bare monoclinic HfO2(-111), band of the Si-O stretch of O bonded to two Hf and Si (mixed with the symmetric N-C stretch of CH3 bonded to N; one mode per cell) at the reacting site after the step SiMe2(NMe2)2 → SiMe2(NMe2)* + NMe2*, 1.3 nm² cell | GGA-PBEsol (remark: the product may have lower forms) | mean length of the stretching bonds: 1.643 Å
(101) surface of α-cristobalite SiO₂ with 4.9 Q³ silanols/nm², band of the O-H stretch of hydrogen-bonded OH bonded to Hf (one mode per cell) at the reacting site before the step O-Hf(C5H5)(NMe2)(OH)* + H2O → O-Hf(C5H5)(OH)2* + HNMe2 (earlier: HfCp(NMe2)3 binds at O-H and loses NMe2 as HNMe2, then H2O replaces the grafted group's NMe2 with OH, releasing HNMe2), 1.6 nm² supercell | rev-vdW-DF2 | mean length of the stretching bonds: 0.980 Å